1. β-Si3N4 (P63/m, No. 176), platinum substituting for silicon, charge +1, spin 1/2, about Cs symmetry, nucleus: N with 2 Si at 1.74 Å and 1 Pt at 1.84 Å, 1.84 Å from the atom with the most spin: PBEsol on HSE06 geometries ¹⁴N isotropic hyperfine coupling constant 8.79 MHz, b(¹⁴N) in A∥ = a + 2b 5.74 MHz, e²Qq/h (¹⁴N) -1.39 MHz, net unpaired spin inside the atomic Voronoi polyhedron 0.090 electrons